Q: What does r²SCAN+rVV10 give for ZnGa2O4(100) with a cubic SrZrO3(100) overlayer?
A: The interfacial work of separation is 2.06 J m⁻², the shortest interatomic distance across the interface is 1.88 Å and the interfacial dipole shift is -2.17 eV.

Q: What does r²SCAN+rVV10 give for CrN(100) with a Li3Sb(110) overlayer?
A: The interfacial work of separation is 0.901 J m⁻², the shortest interatomic distance across the interface is 1.94 Å and the interfacial dipole shift is 0.310 eV.